Calculated properties

SrCu$_{6}$F$_{8}$ [R-3], biaxially strained by +0.75% in the (0001) plane by HSE06 -> computed lowest direct bandgap 1.973 eV
Ga$_{5}$Al$_{2}$P$_{4}$Sb$_{3}$ [R3m] by HSE06 -> computed lowest direct bandgap 0.260 eV
Bi2SbGaSe6 [R3m] by HSE06+D3(BJ) -> computed lowest direct bandgap 0.686 eV
K2TeBrCl5 [I4mm], -1.2% uniaxial strain along [100] by LDA -> computed lowest direct bandgap 2.438 eV